Calculations on Y2Sc2Rh (C2/c) with r2SCAN yield a resistivity times mean free path along worst axis of 26.8 ×10⁻¹⁶ Ω m² and a spin polarisation of current of -11 %.
With r²SCAN+rVV10, we obtain for Cs4CuP2Cl12 (C2/m) a field gradient Vzz (Cu) of -9.01 ×10²¹ V/m², a field gradient's asymmetry (Cu) of 0.01, a quadrupole coupling size (Cu) of 47.9 MHz, a highest NQR line (Cu) of 24.0 MHz, a field gradient Vzz (P) of -5.11 ×10²¹ V/m² and a field gradient's asymmetry (P) of 0.17.
Calculations on 3R-Nb2CS2 with r²SCAN+rVV10 yield an interband ε2 (3 eV) of 13 and an interband ε2 (5 eV) of 12.
Calculations on AgZn2MnSe4 (I-42m) with r2SCAN yield a mean Bader charge (Ag) of 0.35 e, a mean Bader charge (Zn) of 0.83 e, a mean Bader charge (Mn) of 1.14 e and a mean Bader charge (Se) of -0.78 e.